Computed values

| compound | symmetry | theory | elongation ratio of the Wulff shape | Wulff shape flatness | percentage of total facet area from the dominant form in the equilibrium morphology [%] | area-averaged γ of the equilibrium crystal shape (ECS) [J m⁻²] | formation energy of a 5 nm nanoparticle [eV per atom] | sphericity of the equilibrium crystal shape |
|---|---|---|---|---|---|---|---|---|
| Sr₂TaO₄ | #139 | r2SCAN+rVV10 | 1 | 1.46 | 42 | 0.732 | -3.033 | 0.87 |